DFT results

Calculations on trigonal OsMnBaO6 (P312, No. 149) ((0001) plane strained biaxially by -4.5%) with r²SCAN yield an average volume per atom of 13.8 Å³ per atom.

Calculations on orthorhombic Ba3SiSe (Imma, No. 74) with r²SCAN yield an average volume per atom of 43.6 Å³ per atom.

With HSE03, we obtain for rhombohedral AlCuAg2Sc4 (R-3m, No. 166) an average volume per atom of 19.5 Å³ per atom.

With r²SCAN, we obtain for monoclinic AuAsSe4 (C2/c, No. 15) an average volume per atom of 28.1 Å³ per atom.

Calculations on orthorhombic ZnHg4Se4Te (Imm2, No. 44) ((001) plane strained biaxially by +2%) with GAM yield an average volume per atom of 32.9 Å³ per atom.

With MACE-MPA-0 (machine-learned potential), we obtain for rhombohedral In2Pd4LuMg (R-3m, No. 166) an average volume per atom of 18.0 Å³ per atom.

Calculations on orthorhombic CuLiPt2Mn4 (C222, No. 21) with r²SCAN yield an average volume per atom of 13.9 Å³ per atom.

Calculations on rhombohedral CuAg3Cl8 (R-3m, No. 166) with N12 yield an average volume per atom of 21.1 Å³ per atom.

Calculations on ZrV2WN2 (Pmma) with r²SCAN yield an average volume per atom of 11.8 Å³ per atom.

Calculations on rhombohedral Tl2Pd3SeS (R3m, No. 160) with BEEF-vdW yield an average volume per atom of 22.2 Å³ per atom.

With HSE, we obtain for MgAu2Al (Fm-3m) an average volume per atom of 16.8 Å³ per atom.

Calculations on hexagonal As3Se3O (P63/m, No. 176) with r²SCAN yield an average volume per atom of 22.3 Å³ per atom.